Simulation summary

When the (Mg_Ga + V_Ga) complex in wurtzite gallium nitride (net spin 2 μB at charge 0 and 3 μB at charge -1, in a metastable form at charge 0) is calculated with HSE06 (remark: may be a broken-symmetry spin state; the spin is unsure; such values missed their lab check), the FWHM at 0 K of the luminescence from hole capture by a centre of charge -1 is 0.38 eV.